First-principles data

HSE06@PBE predicts that the (11-20) surface of A-type Y2O3 (P-3m1) (5.5 Å film) has an electron affinity of 1.41 eV. Measurements on Y2O3 (Ia-3) find an electron affinity of 1.84 eV. DFT (PBE) predicts that Ni2GeSi (P21/m) has a density of states within about 0.2 eV of the Fermi level of 0.316 states/eV per atom. revPBE predicts that C49-titanium disilicide (001) (film thickness 3.6 Å) has a density of states within about 0.2 eV of the Fermi level of 0.701 states/eV per atom. MACE-MPA-0+D3(BJ) (machine-learned potential) gives a 2D slab of palladium platinum chloride (PdPtCl4) (Pc) (N = 2 layers) a cleavage energy of 0.54 J/m².